Computed values

With LAK on r2SCAN geometries, we obtain for interstitial H (charge 0; as H on metal; nearest metals Zn at 1.7 Å, In at 2.2 Å, Zn at 2.5 Å, Ga at 2.8 Å and In at 3.1 Å) in amorphous InGaZnO4 of low density (5.24 g/cm³) (remark: not checked against measurements; a learned potential made the glass; the structure isn't a minimum in HSE06; this form is never the stable one in HSE06) an rms EPR linewidth ΔB_rms (whole pattern, In, Ga and H hyperfine structure) of 17.3 mT, a standard deviation of the full EPR spectrum due to In, Ga and H hyperfine splittings excluding the largest-contributing nucleus of 12.1 mT and a spin-density participation ratio normalised to a cell of about 170 atoms of 0.048.